Calculated properties

Ga2In6Sb5PAs2 [#8] by r2SCAN → mean atomic volume 30.7 Å³/atom
Cs2PbZn2S4 [#12], (010)-oriented surface, film thickness 6.1 Å by PBEsol → IP 3.20 eV
In4AsSb3 [C2/m], (010) surface, 8.3 Å film by PBEsol → calculated bandgap 0.00 eV
SrCaAgBi [#216] by r²SCANh (remark: doubtful) → calculated width of the largest electronic gap close to E_F 0.516 eV, calculated HOMO-LUMO gap 0.516 eV
CaP4 [#14], (010)-oriented surface, film thickness 12.9 Å by PBEsol → IP 4.37 eV
SrCrNiP2 [#119], (100)-oriented surface, film thickness 7.6 Å by LDA (remark: doubtful) → E_vac − E_F 3.86 eV
chalcopyrite CuBSe2 [#122], Te replacing Cu (Te_Cu), 1 out of 10 by HSE06 → energy of substitution 4.01 eV
NdScO3 [Pnma], (100) surface, 5.7 Å film by PBEsol → average nearest-neighbor distance 2.051 angstrom, separation of the film's two opposite outermost atomic planes 4.627 angstrom, shortest interatomic distance 1.968 angstrom
RhCu4Al5, (110) film, about 9 Å thick ({310} on the underlying cubic axes), with Ag for the outermost Cu by HSE06 → calculated bandgap 0.00 eV
Ti2RuNiSb2 [#122], (110)-oriented surface, film thickness 10.6 Å by TASK → calculated bandgap 0.34 eV
Pb2AsI [R3m], neutral I vacancy, 28-atom cell by AM05 → density of electronic states g(E) within roughly 0.4 eV on either side of the Fermi level 0.186 states/eV per atom
In2Te5 [#12], sheet, layer count 2 by HISS → calculated bandgap 1.67 eV
MnPt4PdAs [#123], neutral Pd self-interstitial (Pd_i), 28-site supercell by r2SCAN → density of electronic states g(E) within roughly 0.4 eV on either side of the Fermi level 0.373 states/eV per atom, spin polarization ratio near the Fermi energy 24.40 %, total spin magnetic moment of the cell 18.03 Bohr magnetons, largest local magnetic moment (spin contribution) 4.300 Bohr magnetons
CaCO3 [#2], (001)-oriented surface, film thickness 18.7 Å by MACE-MPA-0 (machine-learned potential) → γ_surf 0.40 J m-2; vs measured: CaCO3 (R-3c): surface energy = 0.23 J/m² (single crystal, solid-vapour)
In5Ga2P6As [#8], Cd replacing In (Cd_In) (site 1 of 5), 10% Cd doping by PBEsol+D3(BJ) → calculated width of the largest electronic gap close to E_F 0.591 eV, calculated HOMO-LUMO gap 0.000 eV
LaZn2GaGe [#67], Al replacing Ge (Al_Ge), 1 out of 6 by PBEsol → energy of substitution 0.42 eV
Zr3Pd4 [#148], Zn replacing Pd (Zn_Pd) (site 2 of 3), 1 out of 16 by r²SCAN+SOC → density of electronic states g(E) within roughly 0.4 eV on either side of the Fermi level 0.708 states/eV per atom
Nb8Mn5Fe3 [#221] by HISS (remark: doubtful: it includes the strain energy of another functional's geometry) → energy of mixing ΔE_mix (reference states: NbMn and NbFe, both in space group Pm-3m) 55.98 meV/atom
CaScPt2Al [#119] by LDA → density of electronic states g(E) within roughly 0.4 eV on either side of the Fermi level 0.579 states/eV per atom
Sr6Pt2Au [P-31m], (11-20) surface, 7.4 Å film by r2SCAN → density of electronic states g(E) within roughly 0.2 eV on either side of the Fermi level 0.616 states/eV per atom
AuCuSeS3 [#11], (001)-oriented surface, film thickness 7.6 Å by r2SCAN → electron affinity (EA) 4.51 eV
Ti2TaSb [P42/mmc], Nb substituting for Ta, 1 in 8 by PBEsol → density of electronic states g(E) within roughly 0.4 eV on either side of the Fermi level 1.277 states/eV per atom
Fr6Rb2Cu5Ag3 [#69] by HSE06 → energy of mixing ΔE_mix (reference states: Fr3RbAg4 and Fr3RbCu4, both in space group Pmmm) 1.359 meV/atom
HfCo6Zn5, (010) film, ≈12-Å-thick layer, film plane {110} in the underlying cubic frame, outermost Zn exchanged for Hg by HISS → density of electronic states g(E) within roughly 0.2 eV on either side of the Fermi level 0.310 states/eV per atom, spin polarization ratio near the Fermi energy 9.19 %, largest local magnetic moment (spin contribution) 1.955 Bohr magnetons
NaLi3Au4Br8 [#166] by PBEsol → directional harmonic mean hole mass ⟨1/m_h*⟩⁻¹ 1.430 m_e, energy of mixing ΔE_mix (reference states: LiAuBr2 and NaAuBr2, both in space group R-3m) 6.928 meV/atom
BiRhBr6 [C2], sheet, 2 layers by HSE06+D3 → calculated E_g (direct) 2.731 eV
In2HfO5 [#63], (001)-oriented surface, film thickness 10.7 Å by r2SCAN → IP 6.35 eV
Cs2TaF2Br4 [#12], (110)-oriented surface, film thickness 12.2 Å by r2SCAN → γ_surf 0.07 J m-2
TiIrCo2 [#123], Zr replacing Ti (Zr_Ti), 1 out of 8 by r²SCAN+SOC → energy of substitution 0.52 eV
Y2Ag2Te3S [#8] by PET-OMat-S (machine-learned potential) → isotropic aggregate V_S 1.868 km/s, elastic Debye temperature θ_D 204.9 K
La5YP2As4 [C2/m] by HSE06 → density of electronic states g(E) within roughly 0.4 eV on either side of the Fermi level 0.057 states/eV per atom
Hg2SSe [#156], neutral S-on-Se antisite (S_Se), 36-atom supercell, elemental reference states by PBEsol → E_f 0.02 eV